Simulation summary

HSE06 hybrid DFT gives monoclinic CdZn3S3Te in Cm (uniaxial strain ε = -1.5% along [100]) a calculated minimum direct band gap of 1.278 eV, a strain-induced change in total energy of 1.177 meV/atom and a uniaxial normal stress (compression negative) of -1.060 GPa.

HISS predicts that BaSrGe2O6 in Fm-3m has a calculated minimum direct band gap of 2.521 eV.